Computed values

SiO2(101) (α-cristobalite, 4.9 single silanols/nm²), band of the symmetric Si-C stretch of CH3 bonded to Si (mixed with the symmetric Si-O stretch of O bonded to two Si; one mode per cell) at the reacting site before the step O-SiMe3* + Sn(NMe2)4 → O-Sn(NMe2)3* + SiMe3(NMe2) (earlier: SiMe3(NMe2) binds at O-H and loses NMe2 as HNMe2), 1.6 nm² per periodic cell | r²SCAN+rVV10 | mean length of the stretching bonds: 1.860 Å | Cartesian force constant between the bond's two atoms (along the bond): 15.3 eV/Å²